{"compound": "TiSi2(111) surface reaction TiF4* → TiF3* + F* (C54 structure, Si-terminated slab, 17.6 at./nm² of preadsorbed Ti)", "system": "1.36 nm² cell", "method": "harmonic transition-state theory on r²SCAN+rVV10//rev-vdW-DF2", "remark": "the same calculation in rev-vdW-DF2 missed its lab check on clean surfaces' barriers; the program warned about an electronic state; the saddle has no imaginary mode on a rigid slab; may be too fast, as any rise to the separated fragments isn't counted", "log10(k1/s⁻¹), forward step, T = 200 °C": 11.0, "log10(k1/s⁻¹), forward step, T = 300 °C": 11.3, "log10(k1/s⁻¹), forward step, T = 400 °C": 11.5}
{"compound": "non-crystalline InGaZnO4", "system": "Zn atom (bonded to 5 O; 2.68 Å from the defect) at interstitial H (charge -1; as a hydroxyl; nearest metals Zn at 2.5 Å, Ga at 2.6 Å, Ga at 2.6 Å, Zn at 2.7 Å and In at 3.0 Å)", "method": "r²SCAN", "remark": "such values missed their lab check; a learned potential made the glass; it may ionize in a larger cell; metals trap two of the electrons, and in HSE06 such forms are almost never as stable as charge +1; includes a lasting rearrangement of the glass", "⁶⁷Zn quadrupolar coupling constant C_Q [MHz]": 16.4, "asymmetry parameter η of the electric field gradient tensor": 0.79}
{"compound": "methylated a-SiO2 representing SiOCH, with surface densities of 2.8 nm⁻² for Si-CH3 and 1.4 nm⁻² for OH", "system": "reaction O-H* + Ru(EtCp)(NC4H4) → O-Ru(EtCp)* + pyrrole (Ru(EtCp)(NC4H4) = (ethylcyclopentadienyl)(pyrrolyl)ruthenium) at a full inhibitor layer of acetic acid (bound by AcOH + OH* → C2H3O2* + H2O; 0.7 per nm²), 1.45 nm² cell", "method": "HSE06-D3(BJ)//r²SCAN+rVV10", "remark": "not checked against measurements; one patch of a glass that a learned potential made; the slab may have a lower form", "energy of the adsorbed products relative to the separated reactants [eV]": 0.53, "energy of the separated products relative to the separated reactants [eV]": 1.38}
{"compound": "SiHN(C(CH3)(NCH3))(CH3)* → Me-amd* + SiH* on the Ir(111) surface", "system": "Me-amd: N,N'-dimethylacetamidinate", "method": "harmonic transition-state theory on optB88-vdW//rev-vdW-DF2", "remark": "the same calculation in rev-vdW-DF2 missed its lab check on barriers", "log10(k1/s⁻¹), forward step, T = 200 °C": 10.9, "log10(k1/s⁻¹), forward step, T = 300 °C": 11.3, "log10(k1/s⁻¹), forward step, T = 400 °C": 11.6, "log10(k_rev/s⁻¹) at 300 °C, per site at unit coverages": 8.0}
{"compound": "CH3NH2* on Ru(10-11)", "method": "detailed balance with unit sticking on rev-vdW-DF2", "remark": "this method missed its lab check on binding energies", "desorption rate constant at 200 °C, log10(k/s⁻¹)": 2.2, "desorption rate constant at 300 °C, log10(k/s⁻¹)": 4.6, "desorption rate constant at 400 °C, log10(k/s⁻¹)": 6.2}
{"compound": "a-In-Ga-O (cation ratio In:Ga = 3:1)", "system": "O atom (neighbours In at 2.15 Å (which has 5 O), In at 2.16 Å (5 O), In at 2.30 Å (6 O), In at 2.33 Å (6 O); 1.95 Å from the defect) at an O vacancy (charge +2; the missing O was bonded to 4 In; nearest metals In at 2.0 Å, In at 2.2 Å, In at 2.3 Å, In at 3.0 Å and Ga at 3.2 Å)", "method": "LAK on r²SCAN geometries", "remark": "such values missed their lab check; a learned potential made the glass", "¹⁷O quadrupolar coupling constant C_Q [MHz]": -2.79, "asymmetry parameter η of the electric field gradient tensor": 0.61}
{"compound": "Rh(111)/Si-terminated 3C-SiC(111) coincidence interface containing Cu", "system": "one solute atom per 0.75 nm², matched at 4:3 surface cells, rotated by 30°, SiC strained by 0.7% and 0.7%", "method": "RPBE", "remark": "the same calculation in r2SCAN missed its lab check; an idealized interface, with no sites tried inside the SiC; the conductor would break within itself first; includes a transfer of charge that parted faces wouldn't have", "Rice-Wang change in work of separation per solute atom, solute on the SiC fracture surface (negative if embrittling) [eV]": -0.08}
{"compound": "(10-10) face of beta-Si3N4 bearing 4.5 NH2 and 4.5 NH species per square nanometre", "system": "C atom (in C3H9Si; bonded to 3 H and Si; one of 3 alike) of the adsorbed product of the step N-H* + SiMe3(NMe2) → N-SiMe3* + HNMe2, coverage 0.76 per nm²", "method": "HSE06 ΔSCF on r²SCAN+rVV10 geometries", "remark": "its lab check passed, but had no case like this; the product may have lower forms", "BE(C 1s) relative to E_vac of the surface prior to adsorption (single-line experimental calibration) [eV]": 288.66}
{"compound": "Al-substituted wurtzite ZnO (cation-site fraction 12.5%) with compensating cation vacancies (cation-site fraction 6.25%)", "system": "stress-free, one quasi-random Zn39Al6O48 cell, single domain", "method": "LDA", "remark": "the same calculation in r2SCAN+rVV10 missed its lab check", "33 component of the piezoelectric strain tensor d [pm/V]": 13.3, "31 component of the piezoelectric strain tensor d [pm/V]": -6.5, "15 component of the piezoelectric strain tensor d [pm/V]": -12.8, "effective d33,f of a film clamped by its substrate, along c [pm/V]": 6.75}
{"compound": "polar orthorhombic (Pca21) ZrO2 with Y on 6.25% of the cation sites, Sc on 6.25% of the cation sites and compensating vacancies on 3.12% of the O sites", "system": "stress-free, one quasi-random Zr28Y2Sc2O62 cell, single domain, axis 1 the long one and 3 along the polarization as counted from fluorite", "method": "PBEsol", "remark": "not checked against measurements; a more distorted form of the stress-free polar phase is lower", "elastic modulus C44 [GPa]": 67, "elastic modulus C55 [GPa]": 63, "elastic modulus C66 [GPa]": 92}
{"compound": "sinoite (Si2N2O)", "system": "N_O–F_O complex, charge 0, atom: N with 2 Si at 1.62 Å, part of the defect", "method": "HSE06 ΔSCF on r²SCAN geometries", "remark": "such values missed their lab check", "N 1s core-level shift relative to the perfect crystal [eV]": -2.75}
{"compound": "cobalt-doped ZrO2 in the polar Pca2_1 phase, Co on 9.38% of cation sites with compensating V_O on 4.69% of O sites", "system": "stress-free, one quasi-random Zr29Co3O61 cell, single domain, axis 1 the long one and 3 along the polarization as counted from fluorite", "method": "HSE06", "remark": "not checked against measurements", "elastic modulus C44 [GPa]": 67, "elastic modulus C55 [GPa]": 66, "elastic modulus C66 [GPa]": 88}
{"compound": "OH-terminated amorphous Al2O3 (7.2 OH nm⁻²)", "system": "reaction O-H* + SiMe2Cl2 → O-SiMe2Cl* + HCl (SiMe2Cl2 = dichlorodimethylsilane), 1.11 nm² cell, gas at 10 Pa", "method": "transition-state theory on ωB97M-V//r²SCAN+rVV10", "remark": "r2SCAN+rVV10 missed its lab check on sticking probabilities; one patch of a glass that a learned potential made; the adsorbed product is no minimum; the slab has a lower form", "log10(net TOF / s⁻¹) at 150 °C, without competing reactions": 4.4, "log10(net TOF / s⁻¹) at 250 °C, without competing reactions": 4.3, "log10(net TOF / s⁻¹) at 350 °C, without competing reactions": 4.3, "log10(net TOF / s⁻¹) at 450 °C, without competing reactions": 4.2}
{"compound": "Si(100)-(2×1), with one H on each dimer atom", "system": "etch step (*O)2(*SiH)SiF + HF(g) → (*O)2SiF2 + *SiH2 (HF breaking the Si-Si dimer bond; O inserted in two of its back bonds), 1.18 nm² cell", "method": "HSE06-D3(BJ)//r²SCAN+rVV10", "remark": "not checked against measurements", "reactant adsorption energy before reaction (negative means binding) [eV]": -0.24, "ΔE from the separated reactants to the product [eV]": -1.78}
{"compound": "AlTi", "space_group": "P4/mmm", "system": "substrate-free layer, 1.83 nm thick, parallel to the (001) plane, indices of the four-atom cell, 9 atomic layers, both faces Al-terminated", "method": "PBEsol on rescaled r²SCAN geometries", "density of states at the Fermi level [states/(eV atom)]": 0.939}
{"compound": "dissociation of adsorbed RhCl(PF3)2 to adsorbed RhCl(PF3) and PF3 on the Rh(111) surface with NH preadsorbed at a coverage of 3.8 nm⁻²", "system": "1.57 nm² cell", "method": "harmonic transition-state theory on rev-vdW-DF2", "remark": "this method missed its lab check on clean surfaces' barriers; may be too fast, as any rise to the separated fragments isn't counted", "log10 of the reactive sticking probability at 300 °C, assuming no blocking by the layer": 0.0}
{"compound": "SiO2 on (001)-oriented Si0.75Ge0.25 strained to match the silicon lattice", "system": "model's only Si atom bonded to three Si and one H in the Si0.75Ge0.25 in a stack", "method": "PBEsol on HSE06 geometries", "remark": "atoms' shifts narrowly missed their lab check; one small model of the interface; the alloy is an ordered stand-in; the frozen core made Si's shifts 12% too large in test molecules", "initial-state Si 2p binding-energy shift (relative to the mean line inside the Si0.75Ge0.25) [eV]": -0.12}
{"compound": "water-induced In–P bond scission in aqueous In(OH)2(H2O)-PH2 (a molecular model of InP)", "system": "4 further explicit waters, in pure water, hydrolysis", "method": "ωB97M-V/SMD//B3LYP-D4", "remark": "this method missed its lab check; rough, as its top isn't a saddle; the metal has fewer neighbors than in many solids, so may react far more easily than its film; the metal may hold too few waters; ωB97M-V's barriers on metals are below measured ones", "gas-phase electronic term ΔE‡_gas of the Gibbs energy of activation at 25 °C [kJ mol⁻¹]": 217.6, "implicit solvation term in ΔG‡ (25 °C) [kJ mol⁻¹]": -86.4, "zero-point correction to the Gibbs free energy barrier at 25 °C [kJ mol⁻¹]": -16.3, "thermal correction to ΔH‡ at 25 °C (ZPE not included) [kJ mol⁻¹]": 4.6, "contribution of the entropy of activation to ΔG‡ at 25 °C (−TΔS‡) [kJ mol⁻¹]": -11.5}
{"compound": "wurtzite GaN", "system": "B_i diffusion, path: the lowest for long-range travel within one plane, charge +3", "method": "PBEsol", "remark": "not checked against measurements", "migration energy [eV]": 1.22}
{"compound": "bond scission in a free Ni(PH3) molecule yielding Ni and PH3", "method": "PBE0-D3(BJ)//ωB97X-D3(BJ)", "remark": "not checked against measurements; the double hybrid and the other functionals disagree", "0 K bond dissociation energy [eV]": 0.71}
{"compound": "a-SiOCN containing 11 at.% H (Si40O40N18C10H14 cell)", "system": "reaction Si-O + NH3 → Si-NH2 + H-O of one molecule with one Si-O bond, at one 1.62 Å bond picked as typical, with the attacked Si bonded to 3 O and 1 N, and the leaving O to 2 Si at an angle of 120° to the bond", "method": "rev-vdW-DF2 on r²SCAN+rVV10 geometries", "remark": "not checked against measurements; the glass is a bond-switching model", "pre-reaction complex (PRC) formation energy from the free gas molecule and the empty glass host [eV]": -0.61}
{"compound": "layered hexagonal (held flat) AlN with Lu on 8.33% of the cation sites", "system": "clamped to the wurtzite phase's (0001) plane at -2% biaxial strain, one quasi-random Al44Lu4N48 cell", "method": "r²SCAN+rVV10", "mean qB(Al) [e]": 2.52, "mean qB(Lu) [e]": 1.89, "mean qB(N) [e]": -2.47}
{"compound": "Ni2Ga3", "space_group": "P-3m1", "system": "(10-10) top surface, current in that plane and perpendicular to [-12-10], single crystal with fully diffuse surfaces", "method": "r²SCAN + a Boltzmann size-effect model", "remark": "not checked against measurements; its bulk resistivity comes from a calculation that missed its lab check", "square-wire resistivity at 295 K and 5 nm linewidth [μΩ·cm]": 30.7, "square-wire resistivity at 295 K and 10 nm linewidth [μΩ·cm]": 21.2, "square-wire resistivity at 295 K and 20 nm linewidth [μΩ·cm]": 15.6}
{"compound": "Hf", "space_group": "P6_3/mmc", "system": "1/3[-12-10](10-11) slip", "method": "LDA on r²SCAN geometries", "remark": "not checked against measurements", "unstable SFE with out-of-plane relaxation only [mJ/m²]": 806}
{"compound": "O2 on (110)-oriented tetragonal MoSi2 with a mixed Mo/Si terminating layer", "method": "optB88-vdW//rev-vdW-DF2", "remark": "the same calculation in rev-vdW-DF2 missed its lab check on binding energies; some starts fell apart, so it may be short-lived", "G_ads (harmonic), 10 Pa, 200 °C [eV]": -1.65, "G_ads (harmonic), 10 Pa, 300 °C [eV]": -1.40, "G_ads (harmonic), 10 Pa, 400 °C [eV]": -1.15}
{"compound": "wurtzite-structure AlN", "system": "(0001) film at -3% biaxial strain, single domain", "method": "LDA", "remark": "not checked against measurements", "effective piezoelectric coefficient d33,f of a clamped film along the film normal [pm/V]": 2.47}
{"compound": "(111) face of bare copper", "system": "ordered monolayer of the phosphonic acid C4H11O3P (R-PO(OH)2 → RPO3H* + ½ H2, R = butyl), 5.21 molecules per nm², 2 per cell", "method": "rev-vdW-DF2", "remark": "this kind of calculation missed its lab check; such tilts were far too large", "avg. tail tilt vs. surface normal [degrees]": 26}
{"compound": "gas-phase reaction TiH(NEt2)3 → Ti(NEt2)2 + HNEt2", "method": "CCSD(T)//PBE0-D3(BJ)", "remark": "not checked against measurements", "reaction enthalpy at 298 K [kJ mol⁻¹]": 274.0}
{"compound": "O_i near the o-HfO2(100)/a-SiO2 interface", "system": "6.2 Å into the amorphous SiO2 from interface 2, bonded to 2 Si at charge 0, bonded to 2 Si at charge -2", "method": "HSE06", "remark": "one site in one model; the defect moves or rebonds away from this site; its depth differs with its charge; this method missed its lab check", "a_iso (17O, atom with the most spin, q = -1) [MHz]": -45.9}
{"compound": "the aqueous cleavage of the Si-N bond of Si(NH2)2F-NHSiH3 (a cluster model of silicon nitride) by water", "system": "3 further explicit waters, in pure water, associative path", "method": "ωB97M-V/SMD//B3LYP-D4", "remark": "this method missed its lab check", "Gibbs free energy of association of the separated reactants into the reactant complex at 25 °C [kJ mol⁻¹]": 17.6, "Gibbs free energy of the first transition state (Si-O bond formation) relative to the separated reactants at 25 °C [kJ mol⁻¹]": 41.8, "ΔG for forming the first intermediate, an adduct, from the separate reactants at 25 °C [kJ mol⁻¹]": 40.2, "free energy of the second transition state (3 hydrogen transfers) with respect to the isolated reactants at 25 °C [kJ mol⁻¹]": 64.3, "Gibbs free energy of the second intermediate (adduct) relative to the separated reactants at 25 °C [kJ mol⁻¹]": -25.5, "free energy of the third activated complex (H transfer) relative to the sum of the individual reactant free energies at 25 °C [kJ mol⁻¹]": 29.8}
{"compound": "one Ru atom filling a single Ta vacancy 0.8 Å beneath the Si-terminated (10-12) facet of TaSi2", "method": "rev-vdW-DF2", "remark": "this method missed its lab check on pure metals", "Ru-for-Ta substitution energy vs. solid ruthenium and tantalum [eV]": -0.23, "energy of the impurity at this site relative to the same kind of site 4.2 Å deep (negative means more stable here) [eV]": -0.95}
{"compound": "OH-terminated a-MoO3 (4.1 OH/nm²) as a model for molybdenum native oxide", "system": "reaction O-H* + Ru(dmpd)2 → O-Ru(dmpd)* + Hdmpd (Ru(dmpd)2 = bis(2,4-dimethylpentadienyl)ruthenium), 1.46 nm² cell", "method": "optB88-vdW//r²SCAN+rVV10", "remark": "r2SCAN+rVV10 missed its lab check on barriers; a structure isn't fully relaxed; from a constrained structure, not a true saddle; includes a surface proton's move; its electronic state is in doubt; one patch of a glass that a learned potential made", "activation barrier from the adsorbed state [eV]": 1.54}